α-quartz SiO2 (P3221), C on Si's site next to Hf on Si's site, charge 0, C1 symmetry, local vibrational mode: the 3rd highest of 5, in a phonon gap by r2SCAN (remark: the structure may be metastable in r2SCAN) → mode kinetic energy fraction on the defect C 0.47, mode kinetic energy fraction on O at 1.42 Å from the defect's C 0.15, mode kinetic energy fraction on O at 1.39 Å from the defect's C 0.13, fraction of the mode's kinetic energy on a nearby Si atom 0.03, mode kinetic energy fraction on O at 1.36 Å from the defect's C 0.03, mode kinetic energy fraction on O at 1.40 Å from the defect's C 0.02
4H-SiC, interstitial oxygen atom paired with an interstitial oxygen atom, 4H polytype, charge 0, Cs symmetry, local vibrational mode: the 4th highest of 4, mainly a stretch of Si-O, in a phonon gap by r2SCAN → mode kinetic energy fraction on the defect O with the shorter nearest-neighbor O–C distance 0.27, fraction of the mode's kinetic energy on a nearby C atom (larger contribution of 2 such atoms) 0.15, fractional contribution of a nearby carbon atom to the kinetic energy of the mode (lesser of 2 such contributions) 0.14, fraction of the mode's kinetic energy on a Si atom 1.74 Å from the defect's O atom 0.13, fraction of the mode's kinetic energy on a C atom 1.39 Å from the defect's O atom 0.03, angle between the c axis and the displacement of the defect O atom with the shorter nearest-C distance 38 degrees
diamond cubic Si (Fd-3m), interstitial C next to interstitial O, charge +1, Cs symmetry, local vibrational mode: the highest of 4 by r2SCAN → mode kinetic energy fraction on the defect C 0.84, fraction of the mode's kinetic energy on a Si atom 1.80 Å from the defect's C atom 0.07, fraction of the mode's kinetic energy on a Si atom 1.79 Å from the defect's C atom 0.03, mode kinetic energy fraction on the defect O 0.03, fraction of the mode's kinetic energy on a Si atom 1.77 Å from the defect's O atom 0.02, vibration angle of the defect's C atom from a ⟨111⟩ direction 15 degrees
InGaZnO4 (P2/m, no. 10), silicon atom occupying a gallium lattice site paired with an aluminum atom occupying a gallium lattice site, Ga and Zn ordered in rows, charge +1, C1 but nearly Cs symmetry, local vibrational mode: the 6th highest of 6 by r2SCAN (remark: may lie within the host's longitudinal optical band) → kinetic energy distribution (KED) fraction for the more strongly contributing of 2 O atoms located 1.80 Å from the defect Al 0.29, mode kinetic energy fraction on the defect Al 0.28, kinetic energy distribution (KED) fraction for the more weakly contributing of 2 O atoms located 1.80 Å from the defect Al 0.19
monoclinic HfO2 (P2_1/c, no. 14), scandium atom occupying a hafnium lattice site paired with a nitrogen atom occupying an oxygen lattice site, charge +1, at a 3-fold site of O, C1 symmetry, local vibrational mode: the only one, mainly a stretch of O-N by r2SCAN → mode kinetic energy fraction on the defect N 0.56, mode kinetic energy fraction on O at 1.40 Å from the defect's N 0.43
corundum (Al2O3), interstitial hydrogen atom paired with an oxygen monovacancy, charge -1, C1 symmetry, local vibrational mode: the highest of 3, mainly a stretch of Al-H by r2SCAN → mode kinetic energy fraction on the defect H 0.97, mode kinetic energy fraction on Al at 1.53 Å from the defect's H 0.02, angle of the mode eigenvector to the crystallographic c axis at the defect's hydrogen atom 43 degrees
wurtzite GaN (P6_3mc, no. 186), phosphorus atom occupying a nitrogen lattice site paired with an arsenic atom occupying a nitrogen lattice site, charge +2, C1 symmetry, local vibrational mode: the highest of 2, in a phonon gap by r2SCAN → mode kinetic energy fraction on the defect P 0.74, squared amplitude of the normalised mass-weighted eigenvector on a Ga atom 2.25 Å from the defect P, larger of 2 such values 0.13, kinetic energy fraction of the mode localized on the smaller contributor of the 2 Ga neighbors at 2.25 Å from the defect P 0.04, fraction of the mode's kinetic energy on a Ga atom 2.26 Å from the defect's P atom 0.03, angle of the mode eigenvector to the crystallographic c axis at the defect's phosphorus atom 62 degrees
zinc-blende AlAs (F-43m), O on As's site next to interstitial H, charge 0, Cs symmetry, local vibrational mode: the 6th highest of 10 found about its light atoms, mostly of atoms other than the defect's H and O, in a phonon gap by r2SCAN (remark: further local modes may be missing) → fractional contribution of a nearby arsenic atom to the kinetic energy of the mode (lesser of 2 such contributions) 0.04
CuAu-I ordered In0.5Ga0.5As (P-4m2, no. 115), oxygen atom occupying an arsenic lattice site, In and Ga in alternate (001) planes (the real alloy is mostly random), charge +1, Cs symmetry, local vibrational mode: the highest of 2, mainly a stretch of Ga-O by r2SCAN → mode kinetic energy fraction on the defect O 0.91, fraction of the mode's kinetic energy on a Ga atom 1.94 Å from the defect's O atom 0.08, angle of the mode eigenvector to the crystallographic c axis at the defect's oxygen atom 40 degrees
β-Si3N4, phosphorus atom occupying a silicon lattice site paired with a boron atom occupying a silicon lattice site, charge 0, C1 symmetry, local vibrational mode: the highest of 6, mostly of atoms other than the defect's P and B, in a phonon gap by r2SCAN → fraction of the mode's kinetic energy on a nearby N atom 0.22, mode kinetic energy fraction on N at 1.56 Å from the defect's B 0.13, mode kinetic energy fraction on N at 1.58 Å from the defect's B 0.06, mode kinetic energy fraction on the defect B 0.05, mode kinetic energy fraction on N at 1.67 Å from the defect's P 0.03, fraction of the mode's kinetic energy on a nearby Si atom 0.02
diamond-cubic Ge (Fd-3m, no. 227), interstitial oxygen atom paired with an interstitial hydrogen atom, at the measured lattice, charge +1, C2 symmetry, local vibrational mode: the 3rd highest of 5 by r2SCAN → mode kinetic energy fraction on the defect O 0.86, mode kinetic energy fraction on the defect H 0.06, squared amplitude of the normalised mass-weighted eigenvector on a Ge atom 1.90 Å from the defect O, larger of 2 such values 0.04, kinetic energy fraction of the mode localized on the smaller contributor of the 2 Ge neighbors at 1.90 Å from the defect O 0.04, vibration angle of the defect's O atom from a ⟨111⟩ direction 0 degrees
ordered Hf0.5Zr0.5O2 (Pc, no. 7), strontium atom occupying a hafnium lattice site paired with a carbon atom occupying an oxygen lattice site, polar orthorhombic phase, Hf and Zr in alternate (001) planes, charge +4, at a 3-fold site of O, C1 symmetry, local vibrational mode: the 2nd highest of 5 by r2SCAN (remark: the structure changed as it relaxed) → mode kinetic energy fraction on the defect C 0.72, mode kinetic energy fraction on O at 1.29 Å from the defect's C 0.16, mode kinetic energy fraction on O at 1.28 Å from the defect's C 0.11
zinc-blende Si0.5Ge0.5 (F-43m, no. 216), interstitial hydrogen atom paired with a boron atom occupying a germanium lattice site, an ordered alloy, charge 0, C3v symmetry, local vibrational mode: the 5th highest of 6, 2-fold degenerate, in a phonon gap by r2SCAN → mode KE fraction on one Si at 2.08 Å from defect B (max. of 3 values) 0.15, kinetic energy fraction of the mode localized on the 2nd largest contributor of the 3 Si neighbors at 2.08 Å from the defect B 0.15, 3rd largest fractional contribution to the mode kinetic energy among the 3 Si neighbors 2.08 Å away from the B of the defect 0.14, mode kinetic energy fraction on the defect B 0.12, fraction of the mode's kinetic energy on a nearby Ge atom (larger contribution of 2 such atoms) 0.04, fractional contribution of a nearby germanium atom to the kinetic energy of the mode (lesser of 2 such contributions) 0.04
wurtzite ZnO, nitrogen atom occupying an oxygen lattice site, charge -1, C3v symmetry, local vibrational mode: the highest of 3, 2-fold degenerate by r2SCAN → mode kinetic energy fraction on the defect N 0.83, mode KE fraction on one Zn at 1.91 Å from defect N (max. of 3 values) 0.03, kinetic energy fraction of the mode localized on the 2nd largest contributor of the 3 Zn neighbors at 1.91 Å from the defect N 0.03, 3rd largest fractional contribution to the mode kinetic energy among the 3 Zn neighbors 1.91 Å away from the N of the defect 0.03
HfSiO4 (I4_1/amd, no. 141), interstitial hydrogen atom paired with a hafnium monovacancy, charge -1, C1 symmetry, local vibrational mode: the 2nd highest of 3 found about its light atoms, mainly a stretch of Si-O, in a phonon gap by r2SCAN (remark: further local modes may be missing) → mode kinetic energy fraction on the defect O 0.60, fraction of the mode's kinetic energy on a Si atom 1.71 Å from the defect's O atom 0.26, fraction of the mode's kinetic energy on one O atom 1.49 Å from the defect O atom 0.06, angle of the mode eigenvector to the crystallographic c axis at the defect's oxygen atom 56 degrees
m-ZrO2, interstitial hydrogen atom paired with an yttrium atom occupying a zirconium lattice site, charge 0, C1 symmetry, local vibrational mode: the highest of 2, mainly a stretch of O-H by r2SCAN → mode kinetic energy fraction on the defect H 0.94, mode kinetic energy fraction on O at 0.97 Å from the defect's H 0.06